With r²SCAN with HSE06's shift, we obtain for amorphous Ta0.8Si0.12Zn0.08O2.32 (remark: a learned potential made the glass) a calculated Tauc gap of 4.679 eV and a refractive index at 633 nm of 2.046.
With r²SCAN with HSE06's shift, we obtain for amorphous S53Se13Si24Te10 (remark: a learned potential made the glass; this method failed a lab check: Tauc gap, between like materials) a calculated Tauc gap of 1.690 eV.
Calculations on amorphous Si68Ca25Zr7 oxynitride with 5% N with r²SCAN with HSE06's shift (remark: a learned potential made the glass) yield a calculated Tauc gap of 5.673 eV and a refractive index at 633 nm of 1.620.
With r²SCAN with HSE06's shift, we obtain for amorphous As30Ga5Te65 (remark: a learned potential made the glass; this method failed a lab check: Tauc gap, between like materials) a calculated Tauc gap of 0.701 eV.